Simulation summary

formula; system; method; computed electronic band gap with the voids filled by N atoms [eV]
hexagonal Mn5Si3; element: N; r2SCAN; 0.00